{"formula": "PtRhMnSc", "sg": "F-43m, no. 216", "xc": "HSE06", "compression modulus [GPa]": 155}